First-principles data

aqueous [WO3(H2SiO4)]²⁻, distorted trigonal bipyramidal, singlet, ligand bound by 2 O, protonated at O ×2; ligand, in any protonation state: silicate
functional: ωB97M-V/SMD//B3LYP-D4 with no outer waters
net atomic charge of tungsten from intrinsic atomic orbitals: 2.01 e
IAO charge on the H₂SiO₄ ligand: -1.33 e
⟨q_IAO(O_oxo)⟩: -0.90 e
most positive H atomic charge (IAO): 0.419 e

[WO₂Cl(OH)₃]2- (solvent: water), geometry: distorted octahedral, multiplicity: 1
functional: ωB97M-V/SMD//B3LYP-D4 with no outer waters
net atomic charge of tungsten from intrinsic atomic orbitals: 2.02 e
IAO-derived charge of ligand Cl: -0.80 e
mean q_IAO per OH ligand: -0.54 e
⟨q_IAO(O_oxo)⟩: -0.80 e
most positive H atomic charge (IAO): 0.386 e

[WF₆]⁻(aq), S = 1/2 state in an octahedral environment
functional: ωB97M-V/SMD//B3LYP-D4 with no outer waters
net atomic charge of tungsten from intrinsic atomic orbitals: 2.28 e
average IAO charge per F ligand: -0.55 e
spin density condensed to the tungsten atom: 0.85

[WO₃(H₃SiO₄)]⁻(aq), tetrahedral, singlet, ligand bound by 1 O, protonated at O ×3; ligand, in any protonation state: silicate
functional: ωB97M-V/SMD//B3LYP-D4 with no outer waters
net atomic charge of tungsten from intrinsic atomic orbitals: 2.07 e
IAO charge on the H₃SiO₄ ligand: -0.47 e
⟨q_IAO(O_oxo)⟩: -0.87 e
most positive H atomic charge (IAO): 0.427 e

[WOCl₂(OH)(H₂O)₂] species in an aqueous medium, distorted octahedral, S = 1/2
functional: ωB97M-V/SMD//B3LYP-D4 with no outer waters
net atomic charge of tungsten from intrinsic atomic orbitals: 1.70 e
average IAO charge per Cl ligand: -0.51 e
net charge on the oxo O atom from IAO population analysis: -0.60 e
hydroxo ligand charge q(OH) from IAO population analysis: -0.45 e
IAO group charge averaged over the water ligands: 0.18 e
most positive H atomic charge (IAO): 0.453 e

aqueous [WO(OH)₂(H₂O)₃]⁺ ion, distorted octahedral, S = 1/2
functional: ωB97M-V/SMD//B3LYP-D4 with no outer waters
net atomic charge of tungsten from intrinsic atomic orbitals: 1.92 e
IAO group charge averaged over the water ligands: 0.20 e
mean q_IAO per OH ligand: -0.43 e
net charge on the oxo O atom from IAO population analysis: -0.66 e
most positive H atomic charge (IAO): 0.454 e
spin density condensed to the tungsten atom: 0.97

[WO(OH)₃(H₂O)₂] species in an aqueous medium, distorted octahedral, S = 1/2
functional: ωB97M-V/SMD//B3LYP-D4 with no outer waters
net atomic charge of tungsten from intrinsic atomic orbitals: 1.91 e
net charge on the oxo O atom from IAO population analysis: -0.72 e
mean q_IAO per OH ligand: -0.50 e
IAO group charge averaged over the water ligands: 0.16 e
most positive H atomic charge (IAO): 0.447 e
spin density condensed to the tungsten atom: 0.96